First-principles data

monoclinic zirconium dioxide (#14), Au<sub>Zr</sub>, net magnetization 1 μB (q = -4), 0 μB (q = -5) / r²SCAN (remark: it has rearranged away from the named sites; one charge is never the lowest (negative U); an unsure charge correction; such barriers missed their lab check, and real ones can be far lower) / classical capture barrier from the configuration-coordinate curves (electron capture at charge -4) 0.03 eV / Marcus capture barrier (electron capture at charge -4) 0.01 eV
a regular Zn-O bond near the interface of amorphous Al2O3 on ZnO(11-20), 0.1 Å into the ZnO from interface 1, total charge 0, reaction: Zn-O + H2 → Zn-H + H-O / r2SCAN+rVV10 (remark: one path at one site in one model; the reactants have a lower arrangement; not checked against measurements) / forward barrier 0.16 eV / reaction energy (final less initial state) -0.24 eV
Si dangling bond (backed by three O) with added F near the interface of SiO2 on Si(001) under 1.5% biaxial tension, within non-crystalline SiO<sub>2</sub>, 3.6 Å from interface no. 2 / HSE (remark: one site in one model) / net spin moment (charge state 0) 0.00 μB / length of the F atom's shortest bond, to Si (charge state 0) 1.576 Å / intrinsic atomic orbital (IAO) charge of the F atom (charge state 0) -0.55 e
P-doped 2H-WSe<sub>2</sub> (P63/mmc) with 2.08% of Se sites substituted (6.7×10²⁰ cm⁻³), bulk layered material, ordered neutral dopants, lattice constants fixed at pristine r2SCAN+rVV10 values, SOC neglected / LAK on r2SCAN+rVV10 geometries (remark: not checked against measurements) / shift of the valence band edge on doping (aligned at the host's cores) 0.122 eV / spectral weight kept by the valence band edge 90 % / share of the valence band edge on P 4.8 % / shift of the conduction band edge on doping (aligned at the host's cores) 0.035 eV / spectral weight kept by the conduction band edge 98 % / share of the conduction band edge on P 0.2 %
amorphous Ga-Zn-O with Ga:Zn = 1:2, O atom (bonded to 1 Ga and 3 Zn; 3.26 Å from the defect) at interstitial H (charge +1; as a hydroxyl; nearest metals Zn at 2.3 Å, Zn at 2.4 Å, Ga at 2.6 Å, Zn at 2.7 Å and Zn at 3.1 Å) / LAK on r2SCAN geometries (remark: such values missed their lab check; a learned potential made the glass; includes a lasting rearrangement of the glass) / quadrupole coupling C_Q of ¹⁷O 3.04 MHz
bare Ir(111) slab, C atom (bonded to H, 2 C and Co, and to Ir of the surface) of intact adsorbed CoCp2, areal coverage of 0.98 per square nanometer / r2SCAN ΔSCF on r2SCAN+rVV10 geometries (remark: not checked against measurements; partly dissociated, with a bond stretched by over 18%; may be in another magnetic state) / core-level C 1s binding-energy shift (relative to C bonded to 4 H in gaseous CH4, after adding the adsorbate-free surface's work function) -1.17 eV / initial-state part of the C 1s shift (relative to C bonded to 4 H in gaseous CH4, after adding the adsorbate-free surface's work function) 2.98 eV / final-state (screening) part of the C 1s shift (relative to C bonded to 4 H in gaseous CH4, after adding the adsorbate-free surface's work function) -4.15 eV
reaction Zr(CH3)2(Cp)* → Zr(CH3)2* + (Cp)* on Al-terminated D023-ZrAl3(110) / r2SCAN+rVV10//rev-vdW-DF2 (remark: the same calculation in rev-vdW-DF2 missed its lab check; a much lower path may exist; DFT didn't follow the whole path) / activation barrier from the adsorbed reactant 2.09 eV
ferroelectric orthorhombic hafnia, Si<sub>Hf</sub>-Ta<sub>Hf</sub> pair, spin-1/2 center with charge -2 and roughly C1 symmetry / r2SCAN on HSE06 geometries (remark: the electron may be partly the host's own) / net spin on all the Hf atoms 0.09 electrons / net spin on all the O atoms 0.22 electrons / net spin on all the Si atoms 0.00 electrons / net spin on all the Ta atoms 0.69 electrons
one silver atom replacing a host atom 5.2 Å beneath the (100) face of ferromagnetic nickel / RPBE on rescaled rev-vdW-DF2 geometries (remark: the same calculation in rev-vdW-DF2 missed its lab check on pure metals) / substitution energy (Ag taken from solid Ag, Ni returned to ferromagnetic solid Ni) 1.11 eV
amorphous In-Ga oxide (In:Ga = 1:5), O atom (of a hydroxyl; neighbours Ga at 2.00 Å (which has 5 O), In at 2.22 Å (6 O), In at 2.32 Å (5 O); H at 0.991 Å; 0.99 Å from the defect) at interstitial H (charge +1; as a hydroxyl; nearest metals Ga at 2.5 Å, Ga at 2.6 Å, In at 2.8 Å, Ga at 2.8 Å and In at 2.9 Å) / r²SCAN (remark: such values missed their lab check; a learned potential made the glass) / quadrupole coupling C_Q of ¹⁷O -5.00 MHz / field-gradient asymmetry η 0.80
silicon, In<sub>Si</sub>-Pt<sub>Si</sub> pair, charge 0, spin 1/2, about Cs symmetry, nucleus: Si with 4 Si at 2.35 to 2.36 Å, 3.76 Å from the atom with the most spin, mean of 2 alike / HSE (remark: the isotropic part lacks core polarization) / principal ²⁹Si hyperfine value (smallest in size) -14.3 MHz / principal ²⁹Si hyperfine value (middle in size) -14.8 MHz / principal ²⁹Si hyperfine value (largest in size) -25.8 MHz
bare Ta(110), N atom (in C2H6N; bonded to 2 C, and to 2 Ta of the surface) of the adsorbed product of the step Ti(NMe2)4 → Ti(NMe2)3* + NMe2*, coverage 0.81 per nm² / r2SCAN ΔSCF on r2SCAN+rVV10 geometries (remark: not checked against measurements; the product may have lower forms) / core-level N 1s binding-energy shift (relative to N bonded to 2 C and Ti in gaseous Ti(NMe2)4, after adding the adsorbate-free surface's work function) 0.63 eV / initial-state part of the N 1s shift (relative to N bonded to 2 C and Ti in gaseous Ti(NMe2)4, after adding the adsorbate-free surface's work function) 2.65 eV / final-state (screening) part of the N 1s shift (relative to N bonded to 2 C and Ti in gaseous Ti(NMe2)4, after adding the adsorbate-free surface's work function) -2.02 eV